First-principles data

PBEsol run on Ag7Al3(001) surface (P-1, triclinic), t_film = 14.0 Å finished: density of states N(E) averaged over approximately E_F ± 0.2 eV = 0.349 states/eV per atom
PBEsol run on O3-NaTiS2 (R-3m), (11-20) surface, 6.9 Å film finished: density of states N(E) averaged over approximately E_F ± 0.2 eV = 0.559 states/eV per atom
HSE06 run on CaMgAuAl(100) surface (C2/m, monoclinic), t_film = 10.3 Å (remark: doubtful) finished: density of states N(E) averaged over approximately E_F ± 0.2 eV = 0.270 states/eV per atom
r2SCAN+SOC run on L12 Pt3In(311) surface (Pm-3m, cubic), t_film = 6.0 Å finished: density of states N(E) averaged over approximately E_F ± 0.2 eV = 0.795 states/eV per atom
HSE06 run on LaPdP (P63/mmc) finished: density of states N(E) averaged over approximately E_F ± 0.2 eV = 0.162 states/eV per atom
HSE06 run on HfRhNiSn (F-43m), (110) surface, 9.0 Å film finished: density of states N(E) averaged over approximately E_F ± 0.2 eV = 0.453 states/eV per atom
r2SCAN run on MgIrAgIn(110) surface (F-43m, cubic), t_film = 9.1 Å finished: density of states N(E) averaged over approximately E_F ± 0.2 eV = 0.366 states/eV per atom
r2SCAN run on SrLa2 (I4/mmm), (110) surface, 5.3 Å film (remark: doubtful) finished: density of states N(E) averaged over approximately E_F ± 0.2 eV = 1.633 states/eV per atom
r2SCAN+SOC run on RhSn2(311) surface (Fm-3m, cubic), t_film = 11.4 Å finished: density of states N(E) averaged over approximately E_F ± 0.2 eV = 0.448 states/eV per atom
PBEsol+D3(BJ) run on CaCu2In (Pmma) finished: density of states N(E) averaged over approximately E_F ± 0.2 eV = 0.425 states/eV per atom
optPBE-vdW run on Mg4CuZn, (100)-oriented film, ~13 Å thick finished: density of states N(E) averaged over approximately E_F ± 0.2 eV = 0.427 states/eV per atom
HSE06 run on alpha-Po(110) surface, t_film = 11.7 Å (remark: doubtful) finished: density of states N(E) averaged over approximately E_F ± 0.2 eV = 0.457 states/eV per atom
HSE06 run on CrB-type YGe(110) surface (Cmcm, orthorhombic), t_film = 7.9 Å finished: density of states N(E) averaged over approximately E_F ± 0.2 eV = 0.689 states/eV per atom
PBEsol run on YPdGe2 (Cmcm), (001) surface, 6.4 Å film finished: density of states N(E) averaged over approximately E_F ± 0.2 eV = 0.699 states/eV per atom
r2SCAN+D3(BJ) run on NbMoSe3Te (Pmn21), sheet, 1 layer finished: density of states N(E) averaged over approximately E_F ± 0.2 eV = 0.761 states/eV per atom
rev-vdW-DF2 run on Au6AgSn8(10-11) surface (R-3, rhombohedral), t_film = 13.1 Å (remark: doubtful) finished: density of states N(E) averaged over approximately E_F ± 0.2 eV = 0.386 states/eV per atom
LDA run on VMo2(110) surface (Cmcm, orthorhombic), t_film = 12.0 Å finished: density of states N(E) averaged over approximately E_F ± 0.2 eV = 0.894 states/eV per atom
optB86b-vdW+SOC run on IrCo2Ni2Al5 (P4mm, tetragonal) finished: density of states N(E) averaged over approximately E_F ± 0.2 eV = 0.433 states/eV per atom, maximum spin magnetic moment on a single atom = 0.534 μ_B, largest magnitude of the atomic orbital moment μ_L = 0.025 μ_B
LDA run on V5Ru6Zn (Cmmm), (010) surface, 18.9 Å film finished: density of states N(E) averaged over approximately E_F ± 0.2 eV = 0.934 states/eV per atom
r2SCAN run on MgScCu2 (P63/mmc, hexagonal) finished: density of states N(E) averaged over approximately E_F ± 0.2 eV = 0.673 states/eV per atom
WC run on MgZrPdZn (F-43m), (110) surface, 18.3 Å film finished: density of states N(E) averaged over approximately E_F ± 0.2 eV = 0.547 states/eV per atom
r2SCAN run on Zr4N3(100) surface (I4/mmm, tetragonal), t_film = 9.1 Å finished: density of states N(E) averaged over approximately E_F ± 0.2 eV = 0.542 states/eV per atom
rMS-RPBEl run on Cu3Sn(111) surface (Pm-3m, cubic), t_film = 4.4 Å finished: density of states N(E) averaged over approximately E_F ± 0.2 eV = 0.514 states/eV per atom
optB88-vdW run on Mg2Sc2Ir4B(101) surface (I4/mmm, tetragonal), t_film = 14.0 Å finished: density of states N(E) averaged over approximately E_F ± 0.2 eV = 0.281 states/eV per atom